First-principles data

CsRb3OBr2 (space group Immm); DFT-HSE06; mean Cs NN distance 2.865 Å